First-principles data

## tetragonal Ag2HgGeTe4 in I-4, No. 82, +0.75% equibiaxial strain in (001)
DFT-HSE06 results
theoretical band gap Eg: 0.56 eV

## rhombohedral Nb2GaP in R-3m, No. 166
OFR2 results
formation enthalpy: -0.46 eV atom⁻¹

## Ir3ZnGa2 in P4/mmm
PET-OMat-S (machine-learned potential) results
remark: without LO-TO splitting
top zone-centre optical mode: 243 1/cm

## NaBe4As3 in R-3m
DFT-PBEsol results
electron effective mass: 0.32 mₑ

## NbMo2Ir in Ama2
vdW-DF3-opt2 results
mean density of states in a window of roughly ±0.2 eV centred on EF: 1.078 states/eV per atom

## BaCuAs2 in R-3m, on the lattice of BaRhAs2
DFT-HSE06 results
mean density of states in a window of roughly ±0.2 eV centred on EF: 0.497 states/eV per atom
mean Fermi speed: 6.143 10⁵ m/s

## tetragonal Rb2TiBrCl5 in I4mm, No. 107
DFT-PBEsol results
formation enthalpy: -1.85 eV atom⁻¹

## hexagonal Pd2Ge in P-62m, No. 189
OFR2 results
volume: 14.9 Å³ per atom

## monoclinic Cd2BN2Cl in C2/c, No. 15
optB88-vdW results
volume: 16.9 Å³ per atom

## orthorhombic NbRuIrCo in Pmmm, No. 47, under an applied pressure of 1.5 GPa
DFT-HSE06 results
volume: 13.5 Å³ per atom

## trigonal BaSrCu2P2 in P-3m1, No. 164
r2SCAN+D4+SOC results
formation enthalpy: -0.90 eV atom⁻¹

## tetragonal NbPt in P4/mmm, No. 123
DFT-HSE06 results
remark: doubtful: it includes the strain energy of another functional's geometry
formation enthalpy: -0.79 eV atom⁻¹